Simulation summary

formula, space group, method, result
LiPd2CuH, P4/mmm, "phonons alone in r²SCAN, at 300 K", "electron λ_mfp (300 K, r2SCAN) 18.7 nm"
BiHg2BeF7, Pc, DFT-HSE06, static dielectric constant ε0 11
Ti2AuIn, I4/mmm, DFT-r2SCAN, V/N 18 Å³ per atom
ScOI, P21/c, DFT-r2SCAN, high-frequency dielectric constant ε∞ 4.58